Simulation summary

crystal	symmetry	system	functional	remark	result
Si(111), with one H on each top Si atom	-	band of the N-C stretch of CH2 bonded to C and N (mixed with the N-C stretch of CH3 bonded to N; 3 modes per cell) at the reacting site after the step Si-H* + Hf(NEtMe)4 → Si-Hf(NEtMe)3* + HNEtMe, 1.2 nm² cell	DFT (PBEsol)	the product may have lower forms	harmonic wavenumber (intensity-weighted mean) 1166 cm-1
interstitial H near the interface of Al2SiO5 on GaN(0001)	-	5.0 Å into the amorphous Al2SiO5 from interface 1, the Ga face, (0001), of GaN against Al2SiO5, bonded to 1 O at charge +1, bonded to 1 Si at charge -1, Fermi level at the VBM of GaN, against H2 molecules	HSE06 hybrid DFT	one site in one model; the H stays a proton, with its electrons on the stack's own atoms; not checked against measurements	formation energy (charge 0) 2.11 eV
BaF2 (bulk)	Fm-3m	etch reaction BaF2(s) + HNMe2(g) → BaF(NMe2)(g) + HF(g)	ωB97M-V//r2SCAN+rVV10	only r2SCAN+rVV10 has a lab check's verdict	overall reaction energy per atom removed 5.87 eV
diffusion of F toward the bulk at the Ni/Si-terminated NiSi(111) surface	-	with b < a < c, the weakest-bound member of an adsorbed layer of F at 5.2 atoms/nm² (4 per cell), the others staying on the surface, from the most stable surface site into the most stable site in the first 2.15 Å beneath the surface	BEEF-vdW + harmonic transition-state theory on rescaled rev-vdW-DF2 geometries and vibrations	not checked against measurements; a whole plane shifted sideways, so it may depend on the slab's size; the saddle leads to a state with another adatom moved	log10 of the rate constant in s⁻¹ (200 °C) -32.1; log10 of the rate constant in s⁻¹ (300 °C) -24.3; log10 of the rate constant in s⁻¹ (400 °C) -18.9
hafnium zirconate (HfZrO4)	Pc	pair made of Si on the Hf site and the H interstitial, polar orthorhombic phase, Hf and Zr in alternate (001) planes, charge 0, spin 1/2, about C1 symmetry, nucleus: O with 1 H at 1.00 Å, 2 Zr at 2.17 to 2.29 Å and 1 Hf at 2.22 Å, 2.81 Å from the atom with the most spin	DD-PBE0 on HSE06 geometries	this charge is never the stable one	isotropic ¹⁷O hyperfine coupling a -64.0 MHz; axial ¹⁷O hyperfine coupling b (A∥ = a + 2b) -15.2 MHz; quadrupole coupling eQVzz/h of ¹⁷O -5.43 MHz; net spin on the atom (in its Voronoi cell) 0.085 electrons
cubic nickel disilicide (NiSi2)	Fm-3m	W on the Si site, chemical potentials bounded by the elemental phases or spontaneous vacancy formation, competing compounds not considered	r2SCAN meta-GGA	not checked against measurements	solution energy (Ni-rich, W from bulk W) 1.54 eV; solution energy (Si-rich, W from bulk W) 1.70 eV
amorphous Ga-Zn oxide (Ga:Zn = 1:1)	-	H atom (neighbours Ga at 1.63 Å (which has 3 O), Ga at 2.03 Å (3 O); nearest O at 2.85 and 2.93 Å) at an O vacancy holding one H (charge 0; as H on metal; the missing O was bonded to 3 Ga; nearest metals Ga at 1.9 Å, Ga at 2.0 Å, Ga at 2.4 Å, Zn at 2.9 Å and Zn at 3.4 Å)	HSE06 on r2SCAN geometries	not checked against measurements; a learned potential made the glass; it may ionize in a larger cell; this form is never the stable one in HSE06	isotropic ¹H hyperfine coupling -40.6 MHz; principal ¹H hyperfine value (smallest in size) -7.3 MHz; principal ¹H hyperfine value (middle in size) -57.1 MHz; principal ¹H hyperfine value (largest in size) -57.4 MHz
amorphous InGaZnO_x (In/Ga/Zn molar ratio 2/3/1)	-	O atom (bonded to 1 In and 3 Ga; 3.05 Å from the defect) at interstitial H (charge +1; as a hydroxyl; nearest metals Ga at 2.5 Å, In at 2.6 Å, Ga at 2.7 Å, In at 2.9 Å and Ga at 2.9 Å)	r2SCAN meta-GGA	such values missed their lab check; a learned potential made the glass	quadrupole coupling C_Q of ¹⁷O 4.66 MHz; field-gradient asymmetry η 0.04
orthorhombic rhodium monosilicide (RhSi)	Pnma	Hf on the Rh site, chemical potentials bounded by the elemental phases or spontaneous vacancy formation, competing compounds not considered	optB86b-vdW on r2SCAN geometries	not checked against measurements; may not be converged with the cell's size	solution energy (Rh-rich, Hf from bulk Hf) 1.40 eV; solution energy (Si-rich, Hf from bulk Hf) -0.17 eV
an adatom of Al on free-standing monolayer SnO	-	-	r2SCAN+rVV10+SOC	the same atoms are lower as another defect; such values missed their lab check	transition level above valence band (+2/+1) -0.36 eV; transition level below conduction band (+2/+1) 3.77 eV; transition level relative to the vacuum level (+2/+1) -6.22 eV; transition level above valence band (+1/0) 0.90 eV; transition level below conduction band (+1/0) 2.51 eV; transition level relative to the vacuum level (+1/0) -4.96 eV
hexagonal tantalum disilicide (TaSi2)	P6222	B interstitial, energetically preferred site, B with 4 Si and 4 Ta neighbors, B2H6 as the B source, H2 released	RPBE on rescaled r2SCAN geometries	not checked against measurements	solution energy (without zero-point energy) 1.74 eV; solution energy (with zero-point energy from r2SCAN) 1.42 eV
β-gallia	-	pair made of C on the O site and the Ga self-interstitial, lowest-energy structure taken separately for each charge	HSE06 hybrid DFT	not checked against measurements	relaxation volume (charge +3, Fermi level at the valence band top) 21.2 Å³; relaxation volume (charge +3, Fermi level at the conduction band bottom) 43.4 Å³; slope of the formation energy with tensile biaxial strain in the (001) plane (charge +3, Fermi level at the valence band top) -450 meV/%; slope of the formation energy with tensile strain under uniaxial stress along [100] (charge +3, Fermi level at the valence band top) -145 meV/%